| compound | system | functional | result |
|---|---|---|---|
| the gas-phase ligand exchange SiH2(CH3)2 + BH3 → SiH3CH3 + BH2CH3 | - | ωB97X-D3(BJ) | Si-H distance (new bond in the first product) 1.49 Å; Si-H Mayer bond order (new bond in the first product) 0.95; Hirshfeld charge on the Si in the first product 0.31 e; B-C distance (new bond in the second product) 1.56 Å; B-C Mayer bond order (new bond in the second product) 1.16; Hirshfeld charge on the B in the second product 0.18 e |
| second intermediate in the aqueous cleavage of the Si-H bond of Si(OH)3-H by NH2O⁻ | 3 further explicit waters, etchant at 1 mol/L, associative path; at this point: with the bond broken and a new group on the center | B3LYP-D4/C-PCM | Si-H distance (bond to the leaving group) 4.169 Å |